First-principles data

IrIn₂BiO₈ (010) in Cmmm, #65, t_film = 10.4 Å / optB88-vdW (remark: not the ground state; doubtful: it includes the strain energy of another functional's geometry) / surface formation energy: 0.66 J/m2
YZr₅Zn₆ in Immm, #71, neutral Zn-on-Zr antisite (ZnZr) (site 2 of 3), 24 atoms per supercell / r2SCAN+SOC / density of electronic states g(E) within roughly 0.4 eV on either side of the Fermi level: 0.602 states/eV per atom
Fe9Se4S4 in I4/mmm / PBEsol+DMFT / largest long-lived d-shell local moment in the paramagnetic state: 1.355 μ_B / largest instantaneous d-shell magnetic moment: 2.134 μ_B / quasiparticle mass renormalization: 3.081
RbSnInCl₆ (11-20) in P312, #149, t_film = 10.6 Å / HSE06 hybrid DFT / E_vac − E_VBM: 7.32 eV